{"formula": "Zr2SiGe(010) surface", "sg": "P21/m, no. 11", "case": "5.8 Å film", "xc": "PET-OMAD-S (machine-learned potential)", "surface energy σ [J m⁻²]": 1.81}
{"formula": "Fe3Co2Ni", "sg": "P4/mmm", "case": "(110) surface, 8.1 Å film", "xc": "MEAM (force field)", "surface energy σ [J m⁻²]": 2.19}